Relaxed structures from a DFT study of a C vacancy near the interface of SiO2 on 4H-SiC(11-20)

They can include metastable forms and reference structures, such as a clean host or a free molecule. Learned potentials proposed many of the starting structures, and made any amorphous part.

A periodic cell (C79H4O57Si106, charge +1, net moment 1 μB), relaxed in r2SCAN:
246
Lattice="10.6618 0 0 0 10.0772 0 0.455 0.5969 26.1351" pbc="T T T"
C 8.104 2.127 0.513
Si 2.807 0.175 0.605
C 2.827 2.095 0.576
C 4.556 7.094 0.64
C 6.421 9.534 0.616
Si 8.122 0.227 0.705
Si 4.574 5.203 0.698
C 10.055 7.236 0.733
Si 6.348 7.638 0.652
C 1.09 9.529 0.745
Si 1.024 2.651 0.762
Si 6.332 2.741 0.756
C 0.939 4.547 0.768
C 6.341 4.612 0.802
Si 9.926 5.368 0.769
Si 1.181 7.685 0.872
Si 9.026 2.745 2.123
Si 0.13 0.189 2.211
Si 5.453 0.166 2.153
C 5.467 2.054 2.25
Si 3.703 2.686 2.17
C 3.692 4.569 2.225
C 7.276 7.123 2.212
Si 3.725 7.729 2.23
Si 9.052 7.787 2.222
C 3.679 9.633 2.179
C 9.019 9.674 2.221
C 0.125 2.072 2.257
C 9.033 4.636 2.256
Si 1.919 5.18 2.273
Si 7.255 5.239 2.292
C 1.989 7.05 2.359
Si 2.806 0.185 3.724
Si 8.133 0.211 3.747
C 2.802 2.077 3.729
C 8.141 2.104 3.714
C 6.364 9.631 3.718
Si 1.02 2.698 3.783
Si 6.359 2.698 3.77
C 1.026 4.579 3.809
C 6.358 4.588 3.803
Si 4.587 5.216 3.763
Si 9.918 5.229 3.792
C 4.619 7.115 3.758
C 9.922 7.13 3.776
Si 1.042 7.736 3.808
Si 6.386 7.747 3.75
C 1.033 9.626 3.753
Si 0.139 0.185 5.293
Si 5.47 0.182 5.269
C 0.138 2.076 5.321
C 5.474 2.075 5.31
Si 3.696 2.702 5.276
Si 9.027 2.709 5.28
C 3.699 4.591 5.307
C 9.03 4.595 5.324
Si 1.925 5.22 5.325
Si 7.254 5.223 5.321
C 1.93 7.116 5.339
C 7.261 7.119 5.301
Si 3.707 7.741 5.284
Si 9.031 7.749 5.304
C 3.695 9.63 5.266
C 9.02 9.64 5.295
Si 2.805 0.188 6.795
Si 8.132 0.186 6.829
C 2.809 2.082 6.824
C 8.139 2.08 6.836
Si 6.362 2.7 6.845
Si 4.594 5.225 6.837
Si 9.925 5.224 6.85
C 4.593 7.119 6.822
C 9.923 7.121 6.849
Si 6.368 7.74 6.829
C 1.025 9.634 6.84
C 6.358 9.628 6.824
Si 1.032 2.704 6.85
C 1.039 4.592 6.868
C 6.368 4.589 6.86
Si 1.035 7.745 6.855
Si 3.697 7.747 8.344
C 3.684 9.637 8.328
C 5.475 2.073 8.396
C 10.806 2.083 8.406
Si 3.699 2.715 8.358
Si 9.032 2.702 8.376
C 3.713 4.598 8.386
C 9.043 4.589 8.392
Si 1.935 5.225 8.394
Si 7.266 5.215 8.385
C 1.923 7.122 8.399
C 7.262 7.11 8.374
Si 9.033 7.738 8.378
C 9.014 9.628 8.38
Si 5.465 10.258 8.357
Si 10.783 10.266 8.372
Si 2.76 10.298 9.82
C 2.81 2.114 9.9
C 8.147 2.066 9.931
Si 1.036 2.717 9.944
Si 6.37 2.687 9.934
C 6.386 4.571 9.933
Si 4.617 5.226 9.915
Si 9.943 5.216 9.919
C 4.61 7.111 9.862
C 9.917 7.114 9.932
Si 1.036 7.745 9.93
Si 6.378 7.723 9.903
C 0.992 9.639 9.918
C 6.363 9.616 9.919
Si 8.131 10.253 9.913
C 1.062 4.601 9.951
Si 3.704 7.804 11.332
C 3.633 9.671 11.283
Si 3.718 2.723 11.445
Si 5.39 10.235 11.395
C 5.481 2.053 11.504
C 10.812 2.081 11.529
Si 9.04 2.683 11.459
C 3.77 4.636 11.496
C 9.076 4.568 11.462
Si 1.981 5.233 11.482
Si 7.298 5.181 11.455
C 1.961 7.122 11.47
C 7.243 7.074 11.46
Si 9.036 7.711 11.479
C 8.988 9.606 11.488
Si 10.824 10.265 11.492
C 2.809 2.049 12.934
Si 2.893 10.251 12.874
C 8.113 2.015 13.019
Si 6.37 2.683 13.049
C 6.464 4.537 13.035
Si 10.004 5.219 12.971
C 10.002 7.108 12.992
Si 6.189 7.507 12.965
Si 1.136 7.746 13.035
C 5.831 9.391 13.042
C 1.103 9.624 13.034
Si 8.172 10.238 13.037
Si 1.072 2.727 13.077
C 1.141 4.624 13.052
Si 4.727 5.24 13.059
C 4.307 9.464 13.92
Si 3.628 2.619 14.463
Si 9.027 2.715 14.469
C 9.101 4.588 14.487
Si 7.358 5.272 14.52
C 7.297 7.131 14.478
Si 9.053 7.665 14.491
C 9.029 9.529 14.488
Si 10.778 10.208 14.526
C 10.774 2.022 14.606
C 5.435 2.089 14.644
C 3.804 4.529 14.609
Si 2.07 5.34 14.593
C 2.107 7.221 14.581
Si 5.598 10.326 14.787
Si 3.708 8.108 15.025
H 8.6 9.907 15.423
H 2.933 2.102 15.662
O 4.893 7.247 15.746
O 1.027 5.033 15.808
O 9.751 6.905 15.816
O 5.544 2.751 15.933
O 6.497 5.029 15.89
Si 10.085 5.29 15.922
O 0.58 9.468 15.903
O 6.332 9.451 15.933
O 8.498 2.321 15.984
O 0.383 2.411 16.014
Si 5.034 4.34 16.038
Si 6.431 7.768 15.999
Si 1.568 8.207 16.158
O 3.033 8.946 16.267
Si 9.732 2.785 16.976
O 9.663 4.411 17.227
O 4.359 4.664 17.448
O 7.072 7.417 17.437
O 1.24 7.366 17.487
O 9.718 2.046 18.372
Si 7.132 8.08 18.94
Si 4.492 4.318 19.024
Si 1.537 7.732 19.046
O 5.724 8.873 19.037
O 8.5 8.952 19.02
O 3.116 8.057 19.14
O 3.919 2.853 19.295
O 6.056 4.368 19.399
O 0.517 8.938 19.397
O 3.753 10.44 19.561
Si 4.291 8.958 19.782
Si 9.298 2.132 19.936
O 3.659 5.383 19.881
O 1.283 6.478 20.036
O 7.745 2.501 20.086
Si 9.733 9.241 20.057
Si 3.281 1.718 20.231
O 7.213 7.073 20.186
O 1.679 1.913 20.262
O 9.611 0.688 20.54
Si 6.845 3.706 20.652
O 10.17 3.207 20.758
Si 2.419 5.675 20.88
Si 0.986 2.913 21.332
O 4.488 8.576 21.338
O 1.783 4.312 21.431
O 7.725 4.848 21.355
O 9.645 8.389 21.408
Si 7.169 6.333 21.628
O 5.786 3.214 21.739
O 3.706 1.744 21.786
O 3.002 6.541 22.117
O 5.641 6.35 22.168
Si 4.385 7.348 22.389
Si 4.978 2.182 22.662
O 0.999 2.242 22.813
O 8.093 6.969 22.79
Si 8.954 8.334 22.858
O 5.88 0.901 22.987
O 7.957 9.556 23.163
Si 7.171 0.662 23.929
O 8.058 2.026 23.918
O 4.426 7.934 23.888
O 4.521 2.894 24.024
O 10.038 3.761 24.036
O 10.13 8.278 23.972
Si 0.851 3.113 24.168
O 2.213 4.01 24.334
O 7.592 4.566 24.427
Si 8.637 3.302 24.732
Si 3.635 3.672 25.109
Si 3.969 8.372 25.363
Si 10.307 8.992 25.403
O 6.465 10.49 25.393
O 4.318 5.102 25.514
Si 7.776 5.805 25.49
O 7.461 7.431 25.462
O 0.975 9.965 25.518
O 3.872 10.009 25.465
O 9.154 10.127 25.522
O 0.75 2.455 25.648
H 6.011 2.898 25.732
O 9.386 5.659 25.666
O 2.483 7.756 25.691
H 1.921 5.538 26.031

A periodic cell (C79H4O57Si106, charge -2), relaxed in r2SCAN:
246
Lattice="10.6618 0 0 0 10.0772 0 0.455 0.5969 26.1351" pbc="T T T"
C 8.117 2.119 0.512
Si 2.825 0.158 0.611
C 2.841 2.081 0.574
C 4.573 7.083 0.637
C 6.437 9.528 0.627
Si 8.14 0.218 0.714
Si 4.59 5.191 0.703
C 10.072 7.226 0.727
Si 6.366 7.631 0.658
C 1.105 9.516 0.74
Si 1.038 2.639 0.769
Si 6.346 2.734 0.762
C 0.956 4.536 0.767
C 6.358 4.606 0.802
Si 9.943 5.357 0.775
Si 1.196 7.673 0.88
Si 9.044 2.736 2.134
Si 0.154 0.177 2.22
Si 5.475 0.156 2.168
C 5.485 2.045 2.245
Si 3.72 2.675 2.179
C 3.711 4.559 2.223
C 7.298 7.116 2.207
Si 3.747 7.719 2.243
Si 9.075 7.778 2.23
C 3.701 9.623 2.178
C 9.042 9.665 2.219
C 0.144 2.062 2.257
C 9.053 4.628 2.254
Si 1.938 5.169 2.282
Si 7.274 5.232 2.3
C 2.01 7.04 2.359
Si 2.834 0.173 3.743
C 2.823 2.067 3.725
C 8.163 2.097 3.707
C 6.39 9.624 3.715
Si 8.161 0.203 3.757
Si 1.042 2.688 3.794
Si 6.38 2.691 3.777
C 1.049 4.571 3.807
C 6.381 4.581 3.797
Si 4.609 5.208 3.775
Si 9.942 5.221 3.8
C 4.645 7.107 3.762
C 9.95 7.123 3.769
Si 1.072 7.727 3.826
Si 6.413 7.741 3.762
C 1.061 9.616 3.751
Si 0.173 0.176 5.311
Si 5.502 0.176 5.283
C 0.163 2.068 5.316
C 5.498 2.07 5.299
Si 3.719 2.693 5.289
Si 9.052 2.704 5.29
C 3.724 4.584 5.301
C 9.055 4.591 5.316
Si 1.95 5.213 5.34
Si 7.278 5.219 5.33
C 1.963 7.109 5.343
C 7.294 7.115 5.292
Si 3.742 7.733 5.319
Si 9.066 7.744 5.316
C 3.728 9.621 5.271
C 9.054 9.635 5.285
Si 2.845 0.173 6.832
Si 8.172 0.184 6.838
C 2.834 2.069 6.814
C 8.165 2.079 6.822
C 6.393 4.588 6.848
C 4.631 7.112 6.847
C 9.965 7.119 6.839
Si 6.407 7.739 6.843
C 1.066 9.626 6.838
C 6.397 9.628 6.81
Si 1.058 2.697 6.866
Si 6.386 2.7 6.85
C 1.064 4.587 6.862
Si 4.618 5.218 6.856
Si 9.952 5.223 6.86
Si 1.081 7.738 6.888
C 3.738 9.618 8.344
C 0.167 2.079 8.395
C 5.499 2.077 8.37
Si 3.719 2.696 8.372
Si 9.056 2.707 8.382
C 3.73 4.583 8.371
C 9.062 4.596 8.376
Si 1.961 5.222 8.414
Si 7.286 5.229 8.391
C 1.976 7.116 8.412
C 7.311 7.122 8.355
Si 3.752 7.731 8.426
Si 9.088 7.745 8.392
C 9.067 9.634 8.36
Si 0.182 10.258 8.399
Si 5.507 10.259 8.368
C 2.821 2.057 9.869
C 8.162 2.086 9.904
Si 6.385 2.713 9.925
C 1.066 4.601 9.937
C 6.399 4.594 9.909
Si 4.617 5.212 9.935
Si 9.96 5.235 9.921
C 4.658 7.094 9.937
C 9.999 7.127 9.916
Si 6.412 7.744 9.905
C 1.074 9.632 9.921
C 6.401 9.638 9.884
Si 2.852 10.242 9.901
Si 8.174 10.267 9.907
Si 1.063 2.708 9.952
Si 1.138 7.746 9.995
C 5.485 2.105 11.441
Si 3.7 2.682 11.416
Si 9.049 2.724 11.45
C 3.707 4.525 11.41
C 9.06 4.606 11.432
C 7.329 7.135 11.403
Si 9.092 7.761 11.444
C 3.735 9.641 11.39
C 9.08 9.65 11.42
Si 5.487 10.295 11.428
C 10.816 2.098 11.5
Si 1.988 5.244 11.489
Si 7.273 5.251 11.453
C 2.071 7.133 11.546
Si 10.852 10.27 11.476
Si 4.022 7.727 11.657
Si 6.258 7.904 12.78
C 2.77 2.037 12.888
C 6.435 9.758 12.926
Si 8.165 10.286 12.946
C 8.13 2.103 12.966
Si 6.347 2.744 13.006
C 1.103 4.636 13.039
C 6.354 4.625 12.973
Si 4.507 5.243 12.982
Si 9.975 5.253 12.951
C 9.988 7.133 12.97
C 1.058 9.633 13.012
Si 2.853 10.219 12.953
Si 1.067 2.738 13.06
Si 1.134 7.761 13.064
C 3.863 9.585 14.266
Si 3.586 2.566 14.43
Si 9 2.76 14.422
C 9.014 4.642 14.447
Si 7.243 5.351 14.43
C 7.189 7.207 14.368
Si 8.975 7.731 14.421
C 9.039 9.581 14.43
C 5.392 2.08 14.53
Si 10.765 10.209 14.529
Si 5.485 10.255 14.48
C 10.749 2.044 14.594
C 3.697 4.469 14.6
Si 2.009 5.346 14.603
C 1.973 7.222 14.673
Si 3.527 8.182 15.232
H 8.524 9.955 15.322
H 2.897 2.025 15.621
O 4.809 7.281 15.747
O 0.913 5.033 15.791
O 6.416 5.056 15.821
O 9.635 6.952 15.781
O 6.242 9.503 15.766
O 5.513 2.721 15.861
Si 4.98 4.299 15.947
Si 9.978 5.336 15.875
Si 6.326 7.861 15.879
O 0.575 9.483 15.929
O 0.356 2.434 16.016
O 8.467 2.358 15.95
Si 1.369 8.095 16.252
O 2.856 8.595 16.693
Si 9.692 2.832 16.924
O 9.574 4.453 17.201
O 7.006 7.518 17.347
O 4.329 4.605 17.403
O 0.896 7.282 17.6
O 9.698 2.112 18.352
Si 7.034 8.107 18.853
Si 4.411 4.298 18.964
O 5.584 8.82 19.029
O 8.376 9.026 19.027
Si 1.359 7.694 19.089
O 3.952 2.796 19.291
O 2.948 7.962 19.28
O 5.946 4.45 19.441
O 0.425 8.973 19.451
O 3.595 10.387 19.549
O 3.476 5.299 19.811
Si 4.152 8.911 19.766
Si 9.246 2.187 19.89
O 7.691 2.571 20.024
Si 9.621 9.296 20.041
O 1.116 6.467 20.136
O 7.179 7.094 20.116
Si 3.239 1.7 20.207
O 1.648 1.967 20.262
O 9.515 0.743 20.527
Si 6.785 3.75 20.625
O 10.114 3.22 20.781
Si 2.32 5.67 20.875
Si 0.932 2.925 21.345
O 7.686 4.88 21.328
O 4.413 8.605 21.345
O 9.555 8.45 21.406
O 1.706 4.327 21.513
Si 7.132 6.372 21.558
O 3.697 1.72 21.762
O 5.785 3.212 21.751
O 5.605 6.375 22.108
O 2.978 6.52 22.093
Si 4.342 7.354 22.361
Si 4.957 2.177 22.642
O 0.977 2.22 22.819
O 8.038 6.985 22.756
Si 8.906 8.342 22.86
O 5.858 0.903 23
O 7.917 9.556 23.206
Si 7.146 0.678 23.946
O 8.049 2.03 23.92
O 4.408 7.907 23.879
O 4.503 2.883 24.011
O 10.043 3.752 24.045
O 10.099 8.272 23.965
Si 0.855 3.099 24.172
O 2.215 3.998 24.338
O 7.608 4.567 24.427
Si 8.642 3.297 24.741
Si 3.64 3.66 25.114
Si 3.979 8.353 25.362
Si 10.313 8.979 25.4
O 6.463 10.51 25.414
O 4.333 5.088 25.513
Si 7.791 5.799 25.497
O 7.476 7.425 25.459
O 0.986 9.949 25.508
O 3.881 9.991 25.462
O 9.169 10.124 25.524
O 0.762 2.442 25.651
H 6.029 2.911 25.726
O 9.402 5.656 25.666
O 2.493 7.741 25.692
H 1.937 5.527 26.032

A periodic cell (C79H4O57Si106, charge +1, net moment 1 μB), relaxed in r2SCAN:
246
Lattice="10.6618 0 0 0 10.0772 0 0.455 0.5969 26.1351" pbc="T T T"
C 8.109 2.122 0.512
Si 2.815 0.166 0.606
C 2.835 2.087 0.576
C 4.564 7.088 0.641
C 6.428 9.531 0.622
Si 8.13 0.223 0.706
Si 4.582 5.197 0.696
C 10.063 7.23 0.729
Si 6.356 7.635 0.65
C 1.097 9.521 0.741
Si 1.032 2.644 0.763
Si 6.339 2.737 0.755
C 0.948 4.541 0.767
C 6.349 4.609 0.801
Si 9.935 5.362 0.765
Si 1.187 7.678 0.873
Si 9.036 2.74 2.12
Si 0.142 0.183 2.209
Si 5.465 0.161 2.157
C 5.477 2.05 2.249
Si 3.713 2.68 2.169
C 3.702 4.564 2.225
C 7.287 7.12 2.21
Si 3.736 7.724 2.232
Si 9.064 7.782 2.219
C 3.691 9.627 2.183
C 9.032 9.669 2.22
C 0.136 2.067 2.26
C 9.044 4.631 2.254
Si 1.929 5.174 2.272
Si 7.266 5.236 2.289
C 2 7.045 2.36
Si 2.822 0.179 3.731
Si 8.15 0.208 3.745
C 2.815 2.072 3.732
C 8.155 2.1 3.712
Si 6.401 7.745 3.749
C 6.379 9.628 3.719
Si 1.034 2.693 3.783
Si 6.373 2.695 3.766
C 1.039 4.574 3.809
C 6.371 4.585 3.8
Si 4.6 5.211 3.762
Si 9.932 5.225 3.787
C 4.633 7.111 3.764
C 9.938 7.127 3.772
Si 1.058 7.732 3.809
C 1.05 9.621 3.754
Si 0.16 0.181 5.294
Si 5.491 0.181 5.269
C 0.155 2.072 5.322
C 5.49 2.073 5.306
Si 3.711 2.697 5.276
Si 9.043 2.706 5.276
C 3.714 4.587 5.307
C 9.045 4.593 5.32
Si 1.94 5.216 5.323
Si 7.269 5.221 5.316
C 1.95 7.112 5.342
C 7.28 7.117 5.298
Si 3.726 7.738 5.293
Si 9.052 7.747 5.3
C 3.716 9.626 5.279
C 9.041 9.638 5.29
Si 2.829 0.183 6.814
Si 8.161 0.187 6.824
C 2.826 2.077 6.826
C 8.158 2.081 6.83
Si 6.381 2.701 6.836
Si 4.61 5.219 6.836
Si 9.942 5.223 6.844
C 4.617 7.114 6.84
C 9.947 7.119 6.844
Si 6.393 7.743 6.824
C 1.053 9.63 6.843
C 6.384 9.63 6.819
Si 1.048 2.701 6.851
C 1.054 4.589 6.866
C 6.384 4.59 6.855
Si 1.06 7.742 6.859
C 0.162 2.08 8.404
C 5.492 2.079 8.383
Si 3.716 2.701 8.358
Si 9.048 2.704 8.37
C 3.723 4.59 8.384
C 9.056 4.593 8.384
Si 1.948 5.221 8.393
Si 7.282 5.222 8.375
C 1.954 7.118 8.406
C 7.291 7.118 8.367
Si 3.725 7.744 8.363
Si 9.067 7.745 8.371
C 3.721 9.629 8.359
C 9.052 9.632 8.37
Si 0.165 10.264 8.379
Si 5.498 10.263 8.353
C 2.827 2.079 9.901
C 8.156 2.08 9.917
Si 1.046 2.705 9.946
Si 6.383 2.702 9.916
C 1.067 4.595 9.944
C 6.395 4.59 9.921
Si 4.626 5.218 9.905
Si 9.951 5.221 9.912
C 4.64 7.109 9.907
C 9.965 7.117 9.92
Si 1.08 7.75 9.939
Si 6.41 7.751 9.883
C 1.056 9.637 9.932
C 6.387 9.636 9.899
Si 2.827 10.258 9.883
Si 8.166 10.264 9.899
Si 3.708 2.697 11.428
C 9.065 4.593 11.45
Si 7.294 5.223 11.439
C 7.295 7.116 11.423
Si 3.758 7.746 11.411
Si 9.09 7.753 11.447
C 3.729 9.62 11.425
C 9.053 9.635 11.439
Si 5.491 10.277 11.425
C 5.482 2.09 11.473
C 10.808 2.093 11.515
Si 9.038 2.704 11.453
C 3.735 4.606 11.46
Si 1.956 5.224 11.481
C 1.999 7.119 11.513
Si 10.826 10.271 11.474
C 2.772 2.062 12.904
Si 6.415 7.766 12.919
Si 2.8 10.263 12.945
C 8.116 2.063 12.992
Si 6.366 2.712 13.023
C 1.111 4.634 13.048
C 6.405 4.619 13.006
Si 4.619 5.131 13.014
Si 9.977 5.239 12.965
C 9.99 7.124 12.98
C 1.045 9.634 13.019
C 6.363 9.641 12.95
Si 8.149 10.237 12.968
Si 1.046 2.738 13.069
Si 1.114 7.763 13.064
C 3.868 9.608 14.265
Si 3.608 2.608 14.428
Si 9.007 2.731 14.453
C 9.057 4.614 14.474
Si 7.314 5.307 14.501
C 7.277 7.167 14.458
Si 9.048 7.709 14.477
C 9.035 9.562 14.458
Si 10.754 10.215 14.54
Si 5.528 10.266 14.535
C 10.758 2.036 14.606
C 5.399 2.081 14.555
C 3.757 4.539 14.589
Si 2.011 5.343 14.601
C 2.006 7.215 14.645
Si 3.548 8.113 15.211
H 8.539 9.934 15.363
H 2.907 2.126 15.637
O 4.855 7.256 15.665
O 0.973 5.006 15.808
O 9.727 6.925 15.8
O 6.238 9.483 15.799
O 5.504 2.721 15.87
O 6.455 5.033 15.862
Si 10.035 5.299 15.918
Si 6.367 7.84 15.949
O 0.593 9.483 15.917
O 8.475 2.336 15.969
O 0.361 2.421 16.016
Si 5.009 4.309 16.013
Si 1.406 8.122 16.266
O 2.914 8.687 16.599
Si 9.703 2.794 16.967
O 9.608 4.422 17.219
O 4.313 4.621 17.416
O 7.016 7.483 17.386
O 0.994 7.287 17.585
O 9.709 2.062 18.369
Si 7.04 8.095 18.914
Si 4.408 4.306 19.004
O 5.59 8.808 19.011
O 8.383 9.007 19.028
Si 1.385 7.701 19.117
O 2.965 8.008 19.229
O 3.891 2.821 19.285
O 5.96 4.418 19.41
O 0.41 8.954 19.424
O 3.651 10.408 19.549
O 3.511 5.35 19.824
Si 4.173 8.923 19.784
Si 9.249 2.162 19.921
O 7.697 2.557 20.009
O 1.145 6.465 20.134
Si 9.621 9.273 20.064
Si 3.231 1.7 20.224
O 7.171 7.079 20.154
O 1.633 1.918 20.268
O 9.512 0.717 20.549
Si 6.79 3.732 20.623
O 10.123 3.209 20.777
Si 2.336 5.661 20.898
O 7.686 4.861 21.328
O 4.422 8.58 21.345
Si 0.937 2.9 21.35
O 9.556 8.41 21.408
O 1.734 4.295 21.48
Si 7.131 6.344 21.599
O 5.767 3.2 21.725
O 3.683 1.728 21.773
O 5.601 6.349 22.132
O 2.973 6.516 22.116
Si 4.345 7.339 22.381
Si 4.954 2.174 22.647
O 0.972 2.212 22.826
O 8.043 6.965 22.783
Si 8.906 8.327 22.871
O 5.855 0.898 22.992
O 7.916 9.545 23.198
Si 7.144 0.67 23.938
O 8.044 2.024 23.917
O 4.414 7.913 23.886
O 4.511 2.893 24.012
O 10.037 3.752 24.042
O 10.103 8.268 23.967
Si 0.846 3.096 24.175
O 2.207 3.994 24.339
O 7.594 4.563 24.426
Si 8.634 3.296 24.73
Si 3.635 3.665 25.107
Si 3.972 8.36 25.362
Si 10.309 8.984 25.396
O 6.457 10.505 25.41
O 4.321 5.095 25.515
Si 7.783 5.801 25.488
O 7.468 7.428 25.461
O 0.983 9.952 25.512
O 3.877 9.998 25.466
O 9.164 10.126 25.524
O 0.75 2.444 25.658
H 6.015 2.902 25.73
O 9.393 5.656 25.664
O 2.488 7.743 25.694
H 1.93 5.531 26.03

A periodic cell (C79H4O57Si106), relaxed in r2SCAN:
246
Lattice="10.6618 0 0 0 10.0772 0 0.455 0.5969 26.1351" pbc="T T T"
C 8.115 2.123 0.51
Si 2.823 0.165 0.603
C 2.842 2.086 0.572
C 4.571 7.089 0.636
C 6.434 9.533 0.624
Si 8.137 0.224 0.707
Si 4.589 5.197 0.695
C 10.069 7.23 0.726
Si 6.363 7.636 0.651
C 1.103 9.521 0.737
Si 1.039 2.645 0.762
Si 6.345 2.739 0.755
C 0.955 4.541 0.765
C 6.356 4.611 0.799
Si 9.942 5.362 0.765
Si 1.193 7.678 0.872
Si 9.044 2.742 2.121
Si 0.15 0.184 2.209
Si 5.473 0.162 2.159
C 5.484 2.051 2.246
Si 3.72 2.681 2.169
C 3.71 4.565 2.222
C 7.295 7.121 2.207
Si 3.744 7.725 2.231
Si 9.072 7.784 2.219
C 3.699 9.629 2.177
C 9.04 9.671 2.218
C 0.143 2.068 2.256
C 9.052 4.633 2.252
Si 1.937 5.175 2.272
Si 7.273 5.237 2.289
C 2.008 7.046 2.357
Si 2.831 0.181 3.73
Si 8.159 0.209 3.747
C 2.823 2.074 3.727
C 8.163 2.102 3.708
Si 6.41 7.746 3.75
C 1.058 9.623 3.749
C 6.388 9.63 3.716
Si 1.042 2.694 3.784
Si 6.381 2.697 3.767
C 1.048 4.576 3.806
C 6.38 4.586 3.797
Si 4.608 5.213 3.763
Si 9.941 5.226 3.788
C 4.642 7.113 3.759
C 9.947 7.128 3.768
Si 1.068 7.733 3.811
Si 0.17 0.183 5.296
Si 5.501 0.182 5.27
C 0.164 2.074 5.318
C 5.499 2.076 5.302
Si 3.72 2.699 5.277
Si 9.053 2.708 5.278
C 3.724 4.59 5.303
C 9.055 4.596 5.317
Si 1.949 5.218 5.325
Si 7.279 5.223 5.317
C 1.959 7.114 5.338
C 7.29 7.119 5.293
Si 3.736 7.74 5.295
Si 9.062 7.749 5.301
C 3.725 9.628 5.271
C 9.051 9.64 5.285
Si 2.841 0.185 6.813
Si 8.172 0.189 6.826
C 2.836 2.08 6.82
C 8.167 2.083 6.825
Si 6.39 2.703 6.838
Si 4.62 5.223 6.838
Si 9.952 5.226 6.847
C 4.628 7.118 6.835
C 9.959 7.122 6.839
Si 6.404 7.746 6.826
C 1.063 9.633 6.837
C 6.395 9.633 6.813
Si 1.058 2.703 6.853
C 1.065 4.592 6.863
C 6.394 4.593 6.85
Si 1.072 7.745 6.863
C 3.733 9.633 8.344
C 0.173 2.083 8.399
C 5.503 2.082 8.377
Si 3.726 2.705 8.36
Si 9.059 2.707 8.373
C 3.735 4.594 8.379
C 9.067 4.596 8.38
Si 1.959 5.225 8.397
Si 7.293 5.226 8.377
C 1.966 7.121 8.403
C 7.302 7.121 8.361
Si 3.738 7.749 8.37
Si 9.08 7.748 8.374
C 9.065 9.635 8.364
Si 0.179 10.265 8.382
Si 5.508 10.265 8.354
C 2.838 2.084 9.891
C 8.168 2.083 9.911
Si 1.06 2.707 9.949
Si 6.393 2.705 9.919
C 1.078 4.599 9.941
C 6.406 4.593 9.915
Si 4.636 5.226 9.908
Si 9.963 5.225 9.914
C 4.648 7.116 9.906
C 9.979 7.121 9.916
Si 1.099 7.754 9.949
Si 6.418 7.755 9.884
C 1.072 9.64 9.923
C 6.4 9.64 9.888
Si 2.846 10.26 9.882
Si 8.178 10.266 9.901
Si 3.717 2.694 11.431
C 9.075 4.594 11.443
Si 7.303 5.23 11.439
C 7.304 7.122 11.417
Si 3.785 7.765 11.44
Si 9.098 7.757 11.447
C 3.736 9.636 11.4
C 9.073 9.639 11.429
Si 5.499 10.277 11.425
C 5.495 2.094 11.463
C 10.821 2.094 11.509
Si 9.052 2.705 11.453
C 3.747 4.605 11.452
Si 1.971 5.23 11.485
C 2.016 7.123 11.516
Si 10.848 10.269 11.478
C 2.783 2.054 12.893
Si 6.404 7.786 12.913
C 6.389 9.656 12.938
C 8.131 2.065 12.984
Si 6.374 2.71 13.022
C 1.121 4.634 13.045
C 6.416 4.62 12.996
Si 4.628 5.132 13.01
Si 9.99 5.24 12.962
C 9.995 7.122 12.973
C 1.061 9.632 13.01
Si 2.848 10.23 12.984
Si 8.16 10.236 12.962
Si 1.069 2.731 13.068
Si 1.126 7.766 13.074
C 3.833 9.637 14.318
Si 3.616 2.585 14.423
Si 9.022 2.724 14.446
C 7.275 7.168 14.445
C 9.054 9.561 14.45
C 5.409 2.077 14.536
C 9.064 4.609 14.467
Si 7.319 5.311 14.492
Si 9.046 7.711 14.466
Si 5.471 10.242 14.515
Si 10.784 10.198 14.543
C 10.773 2.027 14.604
C 3.767 4.541 14.577
Si 2.027 5.357 14.6
C 1.998 7.221 14.655
Si 3.542 8.19 15.238
H 8.545 9.931 15.348
H 2.899 2.186 15.647
O 4.846 7.276 15.674
O 0.979 4.998 15.802
O 9.716 6.918 15.792
O 6.258 9.491 15.772
O 5.515 2.718 15.861
O 6.461 5.032 15.855
Si 10.042 5.297 15.907
Si 6.353 7.853 15.928
O 0.607 9.46 15.924
O 8.487 2.334 15.966
O 0.374 2.414 16.018
Si 5.015 4.303 15.991
Si 1.395 8.076 16.282
O 2.893 8.554 16.705
Si 9.716 2.794 16.956
O 9.618 4.42 17.215
O 4.32 4.609 17.404
O 7.015 7.494 17.373
O 0.916 7.258 17.607
O 9.722 2.068 18.366
Si 7.018 8.095 18.894
Si 4.396 4.305 18.986
O 5.553 8.777 19.006
O 8.344 9.032 19.038
Si 1.336 7.685 19.12
O 3.907 2.812 19.286
O 2.914 7.988 19.293
O 5.94 4.441 19.425
O 0.38 8.955 19.431
O 3.631 10.398 19.545
O 3.473 5.333 19.802
Si 4.141 8.908 19.781
Si 9.248 2.173 19.908
O 7.697 2.579 19.986
O 7.169 7.084 20.143
Si 9.593 9.285 20.06
Si 3.23 1.696 20.214
O 1.101 6.453 20.151
O 1.634 1.928 20.266
O 9.494 0.73 20.551
Si 6.785 3.742 20.613
O 10.119 3.212 20.781
Si 2.316 5.662 20.888
Si 0.935 2.904 21.349
O 7.682 4.866 21.327
O 4.417 8.59 21.348
O 9.534 8.425 21.409
O 1.729 4.297 21.496
Si 7.125 6.352 21.586
O 5.782 3.189 21.724
O 3.685 1.724 21.766
O 5.595 6.352 22.121
O 2.969 6.515 22.102
Si 4.338 7.341 22.37
Si 4.954 2.173 22.64
O 0.974 2.209 22.825
O 8.031 6.967 22.78
Si 8.896 8.329 22.872
O 5.849 0.896 23
O 7.907 9.544 23.212
Si 7.139 0.674 23.942
O 8.043 2.026 23.918
O 4.411 7.905 23.882
O 4.512 2.897 24.003
O 10.04 3.751 24.042
O 10.097 8.268 23.965
Si 0.851 3.095 24.172
O 2.21 3.996 24.339
O 7.601 4.565 24.426
Si 8.637 3.295 24.73
Si 3.64 3.666 25.104
Si 3.976 8.357 25.358
Si 10.312 8.984 25.394
O 6.458 10.513 25.416
O 4.327 5.094 25.512
Si 7.79 5.802 25.487
O 7.476 7.429 25.46
O 0.988 9.951 25.507
O 3.88 9.995 25.46
O 9.17 10.128 25.523
O 0.756 2.444 25.655
H 6.022 2.909 25.726
O 9.4 5.657 25.662
O 2.492 7.742 25.692
H 1.936 5.532 26.028
